Compound; Space group; System; Theory; Remark; Result; experiment
(100)-oriented tellurium surface; Cmmm; thickness t = 6.8 Å; optB88-vdW; doubtful; E_vac − E_F 5.08 eV; Te (amorphous): work function 4.95 eV
(101̄0)-oriented lutetium monotelluride surface; P6₃/mmc; thickness t = 10.4 Å; DFT-PBE; doubtful: it includes the strain energy of another functional's geometry; γ_surf 0.56 J/m^2; -
TiH2; -; (101) film, about 8 Å thick, with Cl for the outermost H; LDA (VWN); -; calculated E_gap 0.00 eV; -
intermetallic RuNiAl₂; P4/mmm; -; DFT-PBEsol; -; "density of electronic states g(E) within roughly 0.2 eV on either side of the Fermi level 0.350 states/eV per atom; avg. Fermi velocity v_F 5.341 10⁵ m/s; polycrystalline shear modulus in the Voigt-Reuss-Hill approximation 108.7 GPa; Young's modulus E in the Hill approximation 274.4 GPa; elastic modulus C11 303.5 GPa; elastic modulus C12 140.5 GPa"; -
HfPt2Se6; C2/m; sheet, 2 layers; PBE+D3(BJ); -; calculated E_gap 0.58 eV; -
(112̄0)-oriented sodium bismuth disulfide surface; R3̄m; thickness t = 12.0 Å; revPBE+D3(BJ); doubtful: it includes the strain energy of another functional's geometry; γ_surf 0.83 J/m^2; -
(110)-oriented intermetallic AlCu surface; P4/mmm; thickness t = 6.0 Å; DFT-PBEsol; -; E_vac − E_F 4.51 eV; -
ScIn₂Al₃Mg₃O₁₂; Cm; -; DFT-PBEsol; -; enthalpy of mixing ΔH_mix from the R3m end members InAlMgO₄ and ScAlMgO₄ 12.16 meV per atom; -
Sr4Se3S; Pm-3m; -; DFT (LDA); -; "direction-averaged hole mass m_h (harmonic mean) 0.394 m0; polycrystalline shear modulus in the Voigt-Reuss-Hill approximation 32.61 GPa; Young's modulus E in the Hill approximation 80.87 GPa; largest normal-mode wavenumber at the simulation cell's Brillouin-zone center 173.1 1/cm; enthalpy of mixing ΔH_mix from the Fm3̄m end members SrSe and SrS 10.41 meV per atom; Poisson's ratio from the Hill-averaged bulk and shear moduli 0.240"; -
LaYO3; P3m1; neutral O vacancy (site 3 of 9), 45-atom cell; DFT-PBEsol; -; "average outward relaxation of the first-neighbor shell around the defect 0.021 Å; greatest distance moved by any host atom 0.079 Å"; -
(010)-oriented GaAl₂PAs₂ surface; Imm2; thickness t = 6.0 Å; LAK; -; E_vac − E_VBM 5.69 eV; -
(110)-oriented zinc-blende hafnium(IV) carbide surface; F4̄3m; thickness t = 3.5 Å; DFT-PBEsol; -; calculated E_gap 0.63 eV; -
Cd2SSe; P3m1; neutral Cd interstitial, 36-atom cell, from the pure elements; LAK; doubtful: it includes the strain energy of another functional's geometry; E_form 3.02 eV; -
NbSi2; -; (0001) film, about 9 Å thick; WC; -; density of electronic states g(E) within roughly 0.2 eV on either side of the Fermi level 0.763 states/eV per atom; -
Cu3Se2; P-421m; (100) surface, 6.4 Å film; DFT (r2SCAN); doubtful: it includes the strain energy of another functional's geometry; γ_surf 1.07 J/m^2; -
β-LiPb; Pm-3m; (110) surface, 7.4 Å film; DFT-PBEsol; -; density of electronic states g(E) within roughly 0.2 eV on either side of the Fermi level 0.404 states/eV per atom; -
strontium silver lead oxide SrAg₄PbO₄; C2; substitutional Cl on the O site (3-fold site), 1 in every 12 substituted; r2SCAN+rVV10; -; "calculated maximum gap around the Fermi energy 1.710 eV; calculated HOMO-LUMO gap 0.000 eV"; -
(100)-oriented rutile tin(IV) oxide surface; P4₂/mnm; thickness t = 7.2 Å; DFT-PBE; -; γ_surf 1.08 J/m^2; -
ordered Ge₀.₇₅Si₀.₂₅O₂; C2; -; HSE06@PBE; -; "calculated maximum gap around the Fermi energy 5.819 eV; calculated HOMO-LUMO gap 5.819 eV"; -
magnesium gallium aluminum oxide Mg₂Ga₃AlO₈; Cm; neutral vacant Ga site (4-fold site), 28 atoms per supercell; PBE+D3; -; "total magnetization of the cell 3 μ_B; largest local spin magnetic moment μ_spin 0.550 μ_B"; -
orthorhombic ZnGeN2; Pna21; (100) surface, 11.0 Å film; PBE+D3; -; electron affinity χ 4.14 eV; -
GeScBiTe₄; I4̄m2; -; r2SCAN+SOC; -; mean atomic volume 31.9 Å3/atom; -
niobium tungsten selenide NbWSe₄; P6̄m2; neutral Nb on the W site, 24-atom simulation cell, with respect to the elemental phases; optB88-vdW; doubtful: it includes the strain energy of another functional's geometry; E_form -1.07 eV; -
manganous oxide; R3̄m; neutral vacant O site, 28 atoms per supercell; DFT (r2SCAN); -; "total magnetization of the cell 0.000 μ_B; largest local spin magnetic moment μ_spin 4.435 μ_B"; -